Calculated properties

orthorhombic Gd2IrRh4B4 (Fmmm)
functional: PBE+U
cell parameter a: 5.466 angstrom
unit-cell edge length b: 9.841 angstrom
lattice parameter c: 11.36 angstrom

tetragonal Ge2ZrTiO6 (P4mm)
functional: DFT (PBEsol)
atomic volume: 13.0 A^3/atom

cubic Na3NbS4 (P-43m)
functional: SevenNet-l3i5 (machine-learned potential)
atomic volume: 41.3 A^3/atom

hexagonal MoReS2Te2 (P-6m2)
functional: rev-vdW-DF2
atomic volume: 21.2 A^3/atom